First-principles data

Calculations on a Ge-on-Al substitution complexed with a Mg-on-Al substitution in wurtzite aluminum nitride [P6_3mc, No. 186] (charge -1, spin 1/2, about C1 symmetry, nucleus: Al with 4 N at 1.84 to 1.90 Å, 3.22 Å from the atom with the most spin) with r2SCAN on HSE06 geometries (remark: this charge is never the stable one; the isotropic part lacks core polarization) yield a ²⁷Al Fermi contact coupling A_iso of 22.5 MHz and a b(²⁷Al) = (A_∥ − A_iso)/2 of 2.11 MHz.